Calculated properties

| formula | space group | system | experiment | theory | calculated E_gap [eV] |
|---|---|---|---|---|---|
| orthorhombic CuSn4(110) surface | Ccce, no. 68 | film 11.1 angstroms in thickness | - | PBEsol | 0.0 |
| α-quartz silica | - | - | band gap 8.9 eV (α-quartz) | PBE | 5.9 |
| BiSbTe3 | R3m | sheet, 2 layers | - | PBE+rVV10L | 0.4 |
| rhombohedral AlAs2B(11-20) surface | R3m, no. 160 | film 7.4 angstroms in thickness | - | HSE06 | 1.4 |